crystal & system & functional & remark & result \\
\hline
bare Cu(111) & ordered monolayer of the carboxylic acid C13H26O2 (R-COOH → RCOO* + ½ H2, R = dodecyl), 3.64 molecules per nm², 1 per cell & BEEF-vdW on rev-vdW-DF2 geometries & not checked against measurements & energy of reaction per attached molecule starting from the unfunctionalised substrate and the gas (negative if downhill) -1.22 eV; surface work function prior to functionalisation 4.99 eV \\
unmodified tungsten (110) & ordered monolayer of the phosphonic acid C8H19O3P (R-PO(OH)2 → RPO3* + H2, R = octyl), packing density 4.04 molecules/nm², 2 per supercell & rev-vdW-DF2 & not checked against measurements & energy of reaction per attached molecule starting from the unfunctionalised substrate and the gas (negative if downhill) -3.93 eV; SAM formation energy per area vs the unfunctionalized surface and gas-phase precursor (favorable when negative) -15.9 eV/nm²; surface work function prior to functionalisation 5.07 eV \\
bare (0001) surface of α-Al2O3 & ordered monolayer of the thiol C6H5F9S (R-SH → RS* + H*, R = 1H,1H,2H,2H-perfluorohexyl, H* on a surface anion), packing density 3.41 molecules/nm², 2 per supercell & r²SCAN+rVV10 on rev-vdW-DF2 geometries & not checked against measurements & energy of reaction per attached molecule starting from the unfunctionalised substrate and the gas (negative if downhill) -2.21 eV \\
pristine (001) facet of monoclinic-phase HfO2 & ordered monolayer of the alcohol C4H10O (R-OH → RO* + H*, R = butyl, H* on a surface anion), packing density 3.79 molecules/nm², 1 per supercell & r²SCAN+rVV10 on rev-vdW-DF2 geometries & not checked against measurements & energy of reaction per attached molecule starting from the unfunctionalised substrate and the gas (negative if downhill) -2.66 eV \\